hybrid DFT (HSE06) gives CsAs2S3 (space group Imm2) a calculated VBM–CBM gap of 2.54 eV.

DFT (r2SCAN) gives Sc5Zr2Ta3Os10 (space group R3m) a modulus of rigidity of 120 GPa and a Young's modulus E of 306 GPa.

DFT (r2SCAN) predicts that Pb2CuBS4 (space group I-4) has a heat of formation of -0.44 eV atom⁻¹.

HSEsol gives Ca2ZnN2 (space group I4/mmm) a net spin moment of 0.00 Bohr magnetons per atom.